crystal	space group	theory	compression modulus [GPa]
HfSn2SiO8	Immm	DFT-PBEsol	210
CaPtGe	P213	DFT-HSE06	79
Mn3ReAl2	Amm2	MACE-MPA-0 (machine-learned potential)	170
Ca6SnSiNF	F-43m	PET-MAD-S 1.6 (machine-learned potential)	50
Ca2Mn3ReO16	Cm	PET-OMAD-S+D3(BJ) (machine-learned potential)	22
PdPt3Si4	Pm	MACE-MPA-0 (machine-learned potential)	179
CoCu	P4/nmm	DFT-PBEsol	191
CsK2Br3	I4/mmm	DFT-r2SCAN	14
NbPtPd4	Cmmm	DFT-PBEsol	223
V12Ir3Rh	Fm-3	MACE-MPA-0 (machine-learned potential)	215
Pd3B	P6322	DFT-r2SCAN	186
Zr3Cr2N5	C2/m	PET-OMat-S (machine-learned potential)	233
BaCaY4O8	F-43m	DFT-r2SCAN	115
BaAuSn	P63/mmc	MACE-MPA-0 (machine-learned potential)	33
LaIr2Al3	Cmcm	PET-OMat-S (machine-learned potential)	119
Ga2PbBr6	R3	rev-vdW-DF2	10